First-principles data

hexagonal Ca3Nd2Ir3O12 (P-62m) was studied in DFT-PBE, where its volume equals 12.8 Å³ per atom. Within DFT (r2SCAN), tetragonal ThScPt2In (P4_2/mnm) (treated as non-magnetic) is found to have a volume of 21.7 Å³ per atom. Within DFT (r2SCAN), cubic Cu2CdO4 (Fd-3m) is found to have a volume of 11.2 Å³ per atom. Within DFT (r2SCAN), orthorhombic MnFe2CoB4 (Imm2) is found to have a volume of 8.1 Å³ per atom.